Crystal & Symmetry & Theory & Remark & Energy of mixing from HfZr2Pt2NiAl3 and HfZr2Au2NiAl3 in the Amm2 structure [meV/atom] \\
\hline
Hf2Zr4Pt3AuNi2Al6 & Cm & HSEsol & doubtful: the cell and its end members may not have kept one structure & 4.627 \\